First-principles data

Crystal	Case	Theory	Remark	Log10 of the rate constant of crossing the barrier in s⁻¹ (from the adsorbed state, 400 °C)
α-cristobalite SiO2(101) surface with 4.9 single silanol groups/nm²	reaction O-GaEt(OH)* + H2O → O-Ga(OH)2* + C2H6 (co-reactant's ligand exchange; following O-H* + GaEt3 → O-GaEt2* + C2H6 and then O-GaEt2* + H2O → O-GaEt(OH)* + C2H6; the grafted Ga is bonded to one O and one OH of the surface), in-plane supercell area of 1.63 nm²	transition-state theory on HSE06-D3(BJ)//r2SCAN+rVV10	r2SCAN+rVV10 missed its lab check on barriers; a higher saddle may lie on the way	-0.1